DFT results

DFT-HSE06 run on YbHg2 (P6/mmm) finished: density of electronic states g(E) within roughly 0.2 eV on either side of the Fermi level = 0.400 states/eV per atom, average band velocity magnitude at EF = 6.593 10⁵ m/s
DFT-PBEsol run on Zr2TiZn3 (P4/mmm), (101) surface plane, 6.1 Å thick film finished: density of electronic states g(E) within roughly 0.2 eV on either side of the Fermi level = 1.342 states/eV per atom
LDA (VWN) run on Cu2Al, thin (001)-oriented layer, thickness of about 11 Å, with substitution of the outermost Al by Ag finished: density of electronic states g(E) within roughly 0.2 eV on either side of the Fermi level = 0.322 states/eV per atom
HISS run on NaO3 (Imm2), (010) surface plane, 13.5 Å thick film finished: density of electronic states g(E) within roughly 0.2 eV on either side of the Fermi level = 0.230 states/eV per atom
DFT (LDA) run on Mg5Cu (P-62m), (10-10) surface plane, 13.8 Å thick film (remark: doubtful) finished: density of electronic states g(E) within roughly 0.2 eV on either side of the Fermi level = 0.404 states/eV per atom
DFT-r2SCAN run on Ta3Pd (Cmmm), (100) surface plane, 5.2 Å thick film finished: density of electronic states g(E) within roughly 0.2 eV on either side of the Fermi level = 1.016 states/eV per atom
MVS run on VCo4Ga3, thin (100)-oriented layer, around 8 Å thick, {110} surface in the parent cubic setting (remark: doubtful) finished: density of electronic states g(E) within roughly 0.2 eV on either side of the Fermi level = 0.786 states/eV per atom, DOS spin polarization near EF = -12.04 %, maximum local spin moment = 1.041 μ_B
DFT-HSE06 run on Hf2Ge (I4/mcm), (101) surface, 4.1 Å film finished: density of electronic states g(E) within roughly 0.2 eV on either side of the Fermi level = 0.504 states/eV per atom
DFT (LDA) run on BaAu2SnSb (I-4m2), (100) surface plane, 7.1 Å thick film finished: density of electronic states g(E) within roughly 0.2 eV on either side of the Fermi level = 0.527 states/eV per atom
r2SCAN+SOC run on B2 VRu (Pm-3m), (110) surface plane, 10.5 Å thick film finished: density of electronic states g(E) within roughly 0.2 eV on either side of the Fermi level = 1.124 states/eV per atom
DFT-r2SCAN run on Pt7Au2 (P-31m), (0001) surface plane, 13.7 Å thick film finished: density of electronic states g(E) within roughly 0.2 eV on either side of the Fermi level = 1.381 states/eV per atom
DFT-r2SCAN run on RuZn3 (I4/mmm), (100) surface plane, 9.3 Å thick film finished: density of electronic states g(E) within roughly 0.2 eV on either side of the Fermi level = 0.658 states/eV per atom